DFT results

According to r2SCAN ΔSCF on r2SCAN+rVV10 geometries, a surface Zn atom (bonded to 3 O; 1.5 Å below the adsorbate-free surface's top heavy atom) beside intact adsorbed MoF6 on hydroxylated wurtzite ZnO(0001) with a bridging OH density of 5.6 × 10¹⁴ cm⁻² (coverage 0.92 per nm²) (remark: its lab check passed, but had no case like this; the slab has an unscreened polarization field; partly dissociated, with a bond stretched by over 18%; the slab's own field lowers the top's lines by roughly 0.2 eV against the substrate's; a bond of the surface opens) has a ΔEB(Zn 2p3/2) relative to the substrate line of 1.06 eV and a ΔBE_initial(Zn 2p3/2) vs. substrate peak of 0.98 eV.